Boltzmann equation in PET-MAD, on a structure that the potential relaxed and DFT didn't predicts that NaTa3Ir3CuSn2Sb2 [#160] (temperature: 300) has a MLIP-BTE ⟨κ_lat⟩ at 300 K of 4.65 W m⁻¹ K⁻¹, a maximum directional lattice thermal conductivity κ_lat at T = 300 K (BTE with MLIP force constants) of 6.15 W m⁻¹ K⁻¹, a smallest eigenvalue of κ_lat (ML potential, phonon BTE, T = 300 K) of 1.65 W m⁻¹ K⁻¹, a ratio of maximum to minimum directional lattice thermal conductivity at 300 K from the Boltzmann transport equation with a machine learning interatomic potential of 3.74, an average isotopically pure lattice thermal conductivity at 300 K (BTE, machine-learning potential) of 4.67 W m⁻¹ K⁻¹ and an average phonon linewidth-to-frequency ratio at 300 K from the Boltzmann transport equation with a machine-learned interatomic potential of 0.87 %.
Boltzmann equation in PET-MAD, on a structure that the potential relaxed and DFT didn't predicts that Ba11GaBi9 [#45] (temperature: 300) has a MLIP-BTE ⟨κ_lat⟩ at 300 K of 0.36 W m⁻¹ K⁻¹, a maximum directional lattice thermal conductivity κ_lat at T = 300 K (BTE with MLIP force constants) of 0.38 W m⁻¹ K⁻¹, a smallest eigenvalue of κ_lat (ML potential, phonon BTE, T = 300 K) of 0.34 W m⁻¹ K⁻¹, a ratio of maximum to minimum directional lattice thermal conductivity at 300 K from the Boltzmann transport equation with a machine learning interatomic potential of 1.12, an average isotopically pure lattice thermal conductivity at 300 K (BTE, machine-learning potential) of 0.36 W m⁻¹ K⁻¹ and an average phonon linewidth-to-frequency ratio at 300 K from the Boltzmann transport equation with a machine-learned interatomic potential of 2.61 %.
Boltzmann equation in PET-MAD, on a structure that the potential relaxed and DFT didn't predicts that ScBr2F [Immm] (temperature: 300) has a MLIP-BTE ⟨κ_lat⟩ at 300 K of 6.08 W m⁻¹ K⁻¹, a maximum directional lattice thermal conductivity κ_lat at T = 300 K (BTE with MLIP force constants) of 9.65 W m⁻¹ K⁻¹, a smallest eigenvalue of κ_lat (ML potential, phonon BTE, T = 300 K) of 0.29 W m⁻¹ K⁻¹, a ratio of maximum to minimum directional lattice thermal conductivity at 300 K from the Boltzmann transport equation with a machine learning interatomic potential of 33.48, an average isotopically pure lattice thermal conductivity at 300 K (BTE, machine-learning potential) of 6.10 W m⁻¹ K⁻¹ and an average phonon linewidth-to-frequency ratio at 300 K from the Boltzmann transport equation with a machine-learned interatomic potential of 3.20 %.
Boltzmann equation in PET-MAD, on a structure that the potential relaxed and DFT didn't predicts that ordered K0.5Na0.5Sn0.5Si1.5As3 [#15] (temperature: 300) has a MLIP-BTE ⟨κ_lat⟩ at 300 K of 0.77 W m⁻¹ K⁻¹, a maximum directional lattice thermal conductivity κ_lat at T = 300 K (BTE with MLIP force constants) of 0.99 W m⁻¹ K⁻¹, a smallest eigenvalue of κ_lat (ML potential, phonon BTE, T = 300 K) of 0.39 W m⁻¹ K⁻¹, a ratio of maximum to minimum directional lattice thermal conductivity at 300 K from the Boltzmann transport equation with a machine learning interatomic potential of 2.53, an average isotopically pure lattice thermal conductivity at 300 K (BTE, machine-learning potential) of 0.79 W m⁻¹ K⁻¹ and an average phonon linewidth-to-frequency ratio at 300 K from the Boltzmann transport equation with a machine-learned interatomic potential of 2.44 %.
Boltzmann equation in PET-OMat, on a structure that the potential relaxed and DFT didn't predicts that CuPd3O4 [Pmna] (temperature: 300) (remark: without scattering by spins) has a MLIP-BTE ⟨κ_lat⟩ at 300 K of 34.22 W m⁻¹ K⁻¹, a maximum directional lattice thermal conductivity κ_lat at T = 300 K (BTE with MLIP force constants) of 38.06 W m⁻¹ K⁻¹, a smallest eigenvalue of κ_lat (ML potential, phonon BTE, T = 300 K) of 27.94 W m⁻¹ K⁻¹, a ratio of maximum to minimum directional lattice thermal conductivity at 300 K from the Boltzmann transport equation with a machine learning interatomic potential of 1.36, an average isotopically pure lattice thermal conductivity at 300 K (BTE, machine-learning potential) of 36.31 W m⁻¹ K⁻¹ and a κ_lat (a axis, 300 K, MLIP-BTE) of 38.06 W m⁻¹ K⁻¹.
Boltzmann equation in PET-OMat, on a structure that the potential relaxed and DFT didn't gives Fe4B6O13 [I-43m] (temperature: 300) a MLIP-BTE ⟨κ_lat⟩ at 300 K of 16.50 W m⁻¹ K⁻¹, a maximum directional lattice thermal conductivity κ_lat at T = 300 K (BTE with MLIP force constants) of 16.50 W m⁻¹ K⁻¹, a smallest eigenvalue of κ_lat (ML potential, phonon BTE, T = 300 K) of 16.50 W m⁻¹ K⁻¹, a ratio of maximum to minimum directional lattice thermal conductivity at 300 K from the Boltzmann transport equation with a machine learning interatomic potential of 1.00, an average isotopically pure lattice thermal conductivity at 300 K (BTE, machine-learning potential) of 16.64 W m⁻¹ K⁻¹ and an average phonon linewidth-to-frequency ratio at 300 K from the Boltzmann transport equation with a machine-learned interatomic potential of 0.98 %.
Boltzmann equation in PET-MAD, on a structure that the potential relaxed and DFT didn't gives KGaSnP2 [#186] (temperature: 300) a MLIP-BTE ⟨κ_lat⟩ at 300 K of 7.00 W m⁻¹ K⁻¹, a maximum directional lattice thermal conductivity κ_lat at T = 300 K (BTE with MLIP force constants) of 9.28 W m⁻¹ K⁻¹, a smallest eigenvalue of κ_lat (ML potential, phonon BTE, T = 300 K) of 2.43 W m⁻¹ K⁻¹, a ratio of maximum to minimum directional lattice thermal conductivity at 300 K from the Boltzmann transport equation with a machine learning interatomic potential of 3.82, an average isotopically pure lattice thermal conductivity at 300 K (BTE, machine-learning potential) of 7.30 W m⁻¹ K⁻¹ and an average phonon linewidth-to-frequency ratio at 300 K from the Boltzmann transport equation with a machine-learned interatomic potential of 1.15 %.
Boltzmann equation in PET-OMat, on a structure that the potential relaxed and DFT didn't gives Sr4HgMn2O9 [#150] (temperature: 300) a MLIP-BTE ⟨κ_lat⟩ at 300 K of 1.38 W m⁻¹ K⁻¹, a maximum directional lattice thermal conductivity κ_lat at T = 300 K (BTE with MLIP force constants) of 2.24 W m⁻¹ K⁻¹, a smallest eigenvalue of κ_lat (ML potential, phonon BTE, T = 300 K) of 0.95 W m⁻¹ K⁻¹, a ratio of maximum to minimum directional lattice thermal conductivity at 300 K from the Boltzmann transport equation with a machine learning interatomic potential of 2.35, an average isotopically pure lattice thermal conductivity at 300 K (BTE, machine-learning potential) of 1.39 W m⁻¹ K⁻¹ and an average phonon linewidth-to-frequency ratio at 300 K from the Boltzmann transport equation with a machine-learned interatomic potential of 3.80 %.
Boltzmann equation in PET-MAD, on a structure that the potential relaxed and DFT didn't gives Rb5AlO4 [P21/c] (temperature: 300) a MLIP-BTE ⟨κ_lat⟩ at 300 K of 0.55 W m⁻¹ K⁻¹, a maximum directional lattice thermal conductivity κ_lat at T = 300 K (BTE with MLIP force constants) of 0.58 W m⁻¹ K⁻¹, a smallest eigenvalue of κ_lat (ML potential, phonon BTE, T = 300 K) of 0.53 W m⁻¹ K⁻¹, a ratio of maximum to minimum directional lattice thermal conductivity at 300 K from the Boltzmann transport equation with a machine learning interatomic potential of 1.08, an average isotopically pure lattice thermal conductivity at 300 K (BTE, machine-learning potential) of 0.55 W m⁻¹ K⁻¹ and an average phonon linewidth-to-frequency ratio at 300 K from the Boltzmann transport equation with a machine-learned interatomic potential of 5.14 %.
Boltzmann equation in PET-OMat, on a structure that the potential relaxed and DFT didn't gives KVO2 [#166] (temperature: 300) a MLIP-BTE ⟨κ_lat⟩ at 300 K of 5.44 W m⁻¹ K⁻¹, a maximum directional lattice thermal conductivity κ_lat at T = 300 K (BTE with MLIP force constants) of 5.86 W m⁻¹ K⁻¹, a smallest eigenvalue of κ_lat (ML potential, phonon BTE, T = 300 K) of 4.58 W m⁻¹ K⁻¹, a ratio of maximum to minimum directional lattice thermal conductivity at 300 K from the Boltzmann transport equation with a machine learning interatomic potential of 1.28, an average isotopically pure lattice thermal conductivity at 300 K (BTE, machine-learning potential) of 5.46 W m⁻¹ K⁻¹ and an average phonon linewidth-to-frequency ratio at 300 K from the Boltzmann transport equation with a machine-learned interatomic potential of 4.29 %.
Boltzmann equation in PET-MAD, on a structure that the potential relaxed and DFT didn't predicts that ZnBe2O3 [#36] (temperature: 300) has a MLIP-BTE ⟨κ_lat⟩ at 300 K of 28.36 W m⁻¹ K⁻¹, a maximum directional lattice thermal conductivity κ_lat at T = 300 K (BTE with MLIP force constants) of 30.30 W m⁻¹ K⁻¹, a smallest eigenvalue of κ_lat (ML potential, phonon BTE, T = 300 K) of 25.03 W m⁻¹ K⁻¹, a ratio of maximum to minimum directional lattice thermal conductivity at 300 K from the Boltzmann transport equation with a machine learning interatomic potential of 1.21, an average isotopically pure lattice thermal conductivity at 300 K (BTE, machine-learning potential) of 29.73 W m⁻¹ K⁻¹ and an average phonon linewidth-to-frequency ratio at 300 K from the Boltzmann transport equation with a machine-learned interatomic potential of 0.80 %.
Boltzmann equation in PET-MAD, on a structure that the potential relaxed and DFT didn't gives ScTiSbO6 [#102] (temperature: 300, grain: 20) a MLIP-BTE ⟨κ_lat⟩ at 300 K of 12.27 W m⁻¹ K⁻¹, a maximum directional lattice thermal conductivity κ_lat at T = 300 K (BTE with MLIP force constants) of 12.59 W m⁻¹ K⁻¹, a smallest eigenvalue of κ_lat (ML potential, phonon BTE, T = 300 K) of 11.62 W m⁻¹ K⁻¹, a ratio of maximum to minimum directional lattice thermal conductivity at 300 K from the Boltzmann transport equation with a machine learning interatomic potential of 1.08, an average isotopically pure lattice thermal conductivity at 300 K (BTE, machine-learning potential) of 12.32 W m⁻¹ K⁻¹ and an average phonon linewidth-to-frequency ratio at 300 K from the Boltzmann transport equation with a machine-learned interatomic potential of 1.74 %.
Boltzmann equation in PET-OMat, on a structure that the potential relaxed and DFT didn't predicts that Bi3Ni2TaO9 [#158] (temperature: 300) (remark: without scattering by spins) has a MLIP-BTE ⟨κ_lat⟩ at 300 K of 1.69 W m⁻¹ K⁻¹, a maximum directional lattice thermal conductivity κ_lat at T = 300 K (BTE with MLIP force constants) of 2.00 W m⁻¹ K⁻¹, a smallest eigenvalue of κ_lat (ML potential, phonon BTE, T = 300 K) of 1.54 W m⁻¹ K⁻¹, a ratio of maximum to minimum directional lattice thermal conductivity at 300 K from the Boltzmann transport equation with a machine learning interatomic potential of 1.30, an average isotopically pure lattice thermal conductivity at 300 K (BTE, machine-learning potential) of 1.72 W m⁻¹ K⁻¹ and a κ_lat (a axis, 300 K, MLIP-BTE) of 1.54 W m⁻¹ K⁻¹.
Boltzmann equation in PET-MAD, on a structure that the potential relaxed and DFT didn't predicts that Sr3TeO6 [#88] (temperature: 300) has a MLIP-BTE ⟨κ_lat⟩ at 300 K of 0.72 W m⁻¹ K⁻¹, a maximum directional lattice thermal conductivity κ_lat at T = 300 K (BTE with MLIP force constants) of 0.80 W m⁻¹ K⁻¹, a smallest eigenvalue of κ_lat (ML potential, phonon BTE, T = 300 K) of 0.59 W m⁻¹ K⁻¹, a ratio of maximum to minimum directional lattice thermal conductivity at 300 K from the Boltzmann transport equation with a machine learning interatomic potential of 1.36, an average isotopically pure lattice thermal conductivity at 300 K (BTE, machine-learning potential) of 0.72 W m⁻¹ K⁻¹ and an average phonon linewidth-to-frequency ratio at 300 K from the Boltzmann transport equation with a machine-learned interatomic potential of 6.52 %.
Boltzmann equation in PET-MAD, on a structure that the potential relaxed and DFT didn't predicts that MgAl2TiO6 [#146] (temperature: 300) has a MLIP-BTE ⟨κ_lat⟩ at 300 K of 12.66 W m⁻¹ K⁻¹, a maximum directional lattice thermal conductivity κ_lat at T = 300 K (BTE with MLIP force constants) of 13.30 W m⁻¹ K⁻¹, a smallest eigenvalue of κ_lat (ML potential, phonon BTE, T = 300 K) of 11.37 W m⁻¹ K⁻¹, a ratio of maximum to minimum directional lattice thermal conductivity at 300 K from the Boltzmann transport equation with a machine learning interatomic potential of 1.17, an average isotopically pure lattice thermal conductivity at 300 K (BTE, machine-learning potential) of 12.75 W m⁻¹ K⁻¹ and an average phonon linewidth-to-frequency ratio at 300 K from the Boltzmann transport equation with a machine-learned interatomic potential of 1.37 %.
Boltzmann equation in PET-MAD, on a structure that the potential relaxed and DFT didn't gives BeAlON [#160] (temperature: 300, grain: 20) a MLIP-BTE ⟨κ_lat⟩ at 300 K of 12.30 W m⁻¹ K⁻¹, a maximum directional lattice thermal conductivity κ_lat at T = 300 K (BTE with MLIP force constants) of 16.72 W m⁻¹ K⁻¹, a smallest eigenvalue of κ_lat (ML potential, phonon BTE, T = 300 K) of 10.09 W m⁻¹ K⁻¹, a ratio of maximum to minimum directional lattice thermal conductivity at 300 K from the Boltzmann transport equation with a machine learning interatomic potential of 1.66, an average isotopically pure lattice thermal conductivity at 300 K (BTE, machine-learning potential) of 12.31 W m⁻¹ K⁻¹ and an average phonon linewidth-to-frequency ratio at 300 K from the Boltzmann transport equation with a machine-learned interatomic potential of 5.64 %.